Task: estimate the ωB97X-D3(BJ) result for gaseous Si(OMe)2(OtBu)⁺ (singlet, cation of: (tert-butoxo)dimethoxosilicon).
Answer: shortest central atom–ligand distance d(Si–O) 1.555 angstrom, max. central atom-ligand distance d(Si-O) 1.566 angstrom, narrowest O–Si–O angle 118 degrees and maximum bond angle θ(O-Si-O) 122 degrees

Task: estimate the a collision-limit estimate on CCSD(T)//PBE0-D3(BJ) result for the gas-phase reaction ZrCl3(OtBu) → ZrCl3 + OtBu (remark: not checked against measurements).
Answer: upper-limit estimate of log10(k∞ / s⁻¹) at T = 200 °C -37.3, upper-limit estimate of log10(k∞ / s⁻¹) at T = 300 °C -27.5 and upper-limit estimate of log10(k∞ / s⁻¹) at T = 400 °C -20.5

Task: estimate the DD-RSH-CAM + a hydrogenic model with r²SCAN's band mass result for the Hf_{Ga} defect in IGZO [#160] (remark: spin-orbit coupling matters here, and is left out; less sure for a partly filled d or f shell; the host's gap may be too wide; this method missed its lab check).
Answer: (+1/0) defect level above the top of the valence band 4.44 eV and (+1/0) defect level below the bottom of the conduction band 0.03 eV

Task: estimate the PBEsol result for perovskite SrHfO₃ with 1 Mg_Hf and 2 Nb_Hf substitutions in 8 formula units (lowest arrangement found, stress-free, space group P-1, pseudocubic axes a ≤ b ≤ c, single domain at 0 K and fixed strain) (remark: the same calculation in r2SCAN+rVV10 missed its lab check).
Answer: mean static relative permittivity 38.3, static dielectric tensor component εaa 40.6, εb(0) 38.6 and εc(0) 35.7

Q: What does ωB97M-V/SMD//B3LYP-D4 give for aqueous-phase Ge–O hydrolysis of Ge(OH)₃-OSiH₃, a cluster mimicking the oxide on SiGe, with H₃O⁺ as the acid (associative pathway, 3 additional explicit waters, etchant concentration 1 mol/L) (remark: this method missed its lab check; in ωB97M-V/SMD it lies below a neighboring minimum, so is no barrier from that side; probably too high, as the hydronium must stay beside the bond)?
A: The relative Gibbs energy of TS2 (hydrogen transfer, 25 °C, separated reactants as zero) is 50.6 kJ/mol.

Task: estimate the BEEF-vdW on rescaled rev-vdW-DF2 geometries result for one substitutional tantalum atom on the molybdenum sublattice 0.1 Å beneath the Mo/Si-terminated (110) facet of tetragonal-phase MoSi₂ (remark: the same calculation in rev-vdW-DF2 missed its lab check on pure metals).
Answer: substitutional formation energy E_form (Ta supplied by solid tantalum, Mo removed to solid molybdenum) 0.37 eV and segregation energy relative to the equivalent site 4.6 Å below the surface (negative if this site is favored) -0.10 eV

Task: estimate the r²SCAN + SOC result for Nb3B3C [Cmcm] (r2SCAN structure, axes c < a < b).
Answer: resistivity–mean free path product for transport along a, constant-λ approximation 12.6 ×10⁻¹⁶ Ω m², b-axis ρ₀λ figure of merit in the constant-mean-free-path approximation 39.9 ×10⁻¹⁶ Ω m², ρ₀λ product along c (constant mean free path approximation) 13.7 ×10⁻¹⁶ Ω m² and ratio λ/⟨σ⟩ of mean free path to direction-averaged conductivity (constant λ) 16.9 ×10⁻¹⁶ Ω m²

Task: estimate the PBEsol result for an isolated Ru adatom on W(110) with 25% Ta in the top layer (remark: the same calculation in r2SCAN+rVV10 missed its lab check on metal adatoms; the added element's arrangement is assumed).
Answer: adsorption energy referenced to the isolated gas-phase atom (negative if bound) -7.647 eV

Q: What does r²SCAN+rVV10 give for the reaction Si-O + NH3 → Si-NH2 + H-O of one molecule with one Si-O bond in amorphous Si2N2O (at one 1.61 Å bond picked as typical, with the attacked Si bonded to 1 O and 3 N, and the leaving O to 2 Si at an angle of 163° to the bond, in the product) (remark: a learned potential made the glass; other bonds change too)?
A: The net charge on the attacked Si by Bader partitioning is 3.06 e, the net Bader charge on the departing O is -1.44 e, the Bader charge of the nitrogen from the molecule is -1.71 e and the Bader charge on the transferred H atom is 0.62 e.

Task: estimate the PBE0-D3(BJ) result for the gas-phase reaction B(NEtMe)3 + NH3 → B(NH2)(NEtMe)2 + HNEtMe (remark: not checked against measurements).
Answer: heat of reaction at 298 K (ΔH, negative if exothermic) -1.6 kJ/mol and entropy of reaction, ΔS_rxn (T = 298 K, P = 1 bar) 47 J/(mol K)

Task: estimate the ωB97X-D3(BJ) result for the reaction of Rh(CH₂CHCH₂)(CO)₂ with CH₃OH to form Rh(CH₃O)(CO)₂ and CH₃CHCH₂ in the gas phase.
Answer: activation entropy at 298 K and 1 bar relative to the separated reactants on the singlet surface -163.1 J/(mol K) and ZPVE term in the enthalpy barrier for the singlet channel with respect to infinitely separated reactants -7.2 kJ/mol

Task: estimate the DD-r²SCAN result for the B_{Si}-Fᵢ complex in 4H-carborundum (lowest-energy configuration for each charge state) (remark: the pair may not be bound; not checked against measurements).
Answer: relaxation volume in charge state -2 with the Fermi level at the valence band maximum 3.4 Å3, relaxation volume for q = -2, EF at the CBM 2.5 Å3, linear strain dependence of the formation energy under in-plane biaxial tension on (001), defect charge -2, Fermi level pinned at the valence band edge -16 meV/%, dE_f/dε for uniaxial stress ∥ [100] (ε > 0 in tension, q = -2, EF = E_VBM, min. over orientations) -8 meV/% and strain coefficient of the formation energy (tension positive) for uniaxial loading along [100] with free lateral relaxation, most positive over orientations, charge -2, Fermi level at EV -6 meV/%

Q: What does r²SCAN+rVV10 give for Pca2_1 HfO₂:Si with 6.25% Si on the cation sublattice and 3.12% uncompensated O vacancies on the O sublattice (zero pressure, single Hf₃₀Si₂O₆₂ SQS realization, uniform (no nucleation or domain walls) switching via Pbcm with through-plane O displacement past the cations) (remark: not checked against measurements)?
A: The ferroelectric switching barrier is 192.5 meV per formula unit, the ΔE(reversed − initial), same dopant site occupancy is 32.3 meV per formula unit and the spontaneous polarisation along c, taken as half the switched charge is 77.7 μC cm⁻².

Q: What does r²SCAN+rVV10 give for AlMe2(OiPr) adsorbed on Si(111), with one H on each top Si atom (0.87 intact molecules per nm²)?
A: The shortest adsorbate–surface Al–H distance is 2.20 angstrom.

Task: estimate the LAK + Landauer transport result for the Σ7 (321)[-111] symmetric tilt grain boundary in fcc Ag (remark: the same calculation in r2SCAN missed its lab check).
Answer: area-normalized resistance 0.165 fΩ m², average probability of electron reflection 12.8 % and Landauer–Büttiker conductance per unit area 0.7723 ×10¹⁵ S/m²

Q: What does r2SCAN give for the (111) coherent twin boundary in zinc(II) selenide [#216] (rotation twin, n = 10×10²⁰ cm⁻³) (remark: not checked against measurements)?
A: The planar fault energy is 13.8 mJ/m².

Task: estimate the ωB97M-V//PBE0-D3(BJ) result for the gas-phase reaction TaCl4(OiPr) → TaHCl4 + Me2CO (remark: not checked against measurements; the saddle lies below the separated products; a structure keeps a stray imaginary mode).
Answer: single-step barrier height in enthalpy at 298 K 157.0 kJ/mol, single-step Gibbs free energy barrier at 298 K and 1 bar 159 kJ/mol, single-step Gibbs free energy barrier at 500 K and 1 bar 160 kJ/mol and single-step Gibbs free energy barrier at 700 K and 1 bar 161 kJ/mol

Task: estimate the rev-vdW-DF2 result for the band of the Al-O stretch of OH bonded to two Al (mixed with the motion of the slab's own bonds; one mode per cell) at the reacting site before the step O-HfCl3* + H2O → O-HfCl2(OH)* + HCl (earlier: HfCl4 binds at O-H and loses Cl as HCl) on hydroxylated (0001) surface of α-Al₂O₃ at a bridging OH coverage of 15.3 nm⁻² (1.4 nm² supercell).
Answer: ⟨d⟩ of the stretching bonds 1.813 angstrom

Q: What does harmonic transition-state theory on r²SCAN+rVV10//rev-vdW-DF2 give for MoCl₅* → MoCl₄* + Cl* on Mo(110) precovered with 23.2 B/nm² (1.12 nm² surface supercell) (remark: the same calculation in rev-vdW-DF2 missed its lab check on clean surfaces' barriers; an adsorbed state may be short-lived; the saddle is mainly another motion than the bond's breaking; further bonds break past the saddle)?
A: The log10(k_rev/s⁻¹) at 300 °C, per site at unit coverages is -16.5.

Task: estimate the PBEsol on r²SCAN+rVV10 geometries result for an unsupported 3-cation-layer (101) slab cleaved from ferroelectric o-HfO₂ (Pca21) (bulk P ∥ c, clean slab, +/− faces set by P as cut) (remark: not checked against measurements).
Answer: polymorph energy of the bulk from which the slab was cut, measured from the monoclinic (P21/c) bulk 60.0 meV per cation

Q: What does LC-ωPBE-D3(BJ)/SMD//B3LYP-D4 give for the aqueous cleavage of the Si-O bond of Si(OH)-O at a corner of the cube Si8O12, whose other corners bear H (a cluster model of SiO2) by H3PO4 (associative pathway, 3 additional explicit waters, etchant concentration 1 mol/L) (remark: this method missed its lab check; the change with temperature is unreliable)?
A: The log10 k (Eyring, per bond, k in s⁻¹, 80 °C, 1 M etchant) is -0.1 and the log10 k (Eyring, per bond, k in s⁻¹, 160 °C, 1 M etchant) is 0.3.

Q: What does RPBE//r²SCAN+rVV10 give for the reaction WF6 → WF5* + F* (dissociative adsorption) on clean Ru(0001) (surface cell area 1.01 nm²) (remark: r2SCAN+rVV10 missed its lab check on barriers; a higher saddle may lie on the way; the saddle covers only a later part of the step)?
A: The Ea (relative to the adsorbed state) is 0.20 eV, the saddle-point energy relative to the separated reactants is 1.15 eV and the reverse reaction barrier is 0.26 eV.

Task: estimate the HSE06 ΔSCF result for an O atom (bonded to 2 Si at 1.65 to 1.66 Å with an angle of 138°; 2.3 Å from the defect's centre; 0.1 Å into the Si from the Si/SiO2 interface at the channel's upper face) at a Si dangling bond (backed by two Si and one O) with added Cl (charge 0; 0.2 Å into the Si from the Si/SiO2 interface at the channel's upper face) in a stack of HfO2/SiO2 on Si(001) (remark: atoms' shifts narrowly missed their lab check; one small model of the interface; includes this model's interface dipole).
Answer: ΔBE of O 1s (reference: mean line inside the a-SiO₂ on top of the channel, defect absent) -0.84 eV

Task: estimate the r2SCAN result for gallia [#12] (beta gallium oxide type, a longest, b shortest, beta = 104 deg, stretched along [001] with all other strains free to relax).
Answer: ε_trans (⊥ load, ⊥ [010]) at ε_axial = +1% -0.7 %, ε_trans (⊥ load, ⊥ [010]) at ε_axial = +2.5% -1.6 %, ε_trans (⊥ load, ⊥ [010]) at ε_axial = +5% -3.5 %, ε_trans (⊥ load, ⊥ [010]) at ε_axial = +6.2% -4.5 %, ε_trans (⊥ load, ⊥ [010]) at ε_axial = +7.5% -5.8 % and ε_trans (⊥ load, ⊥ [010]) at ε_axial = +7.8% -6.3 %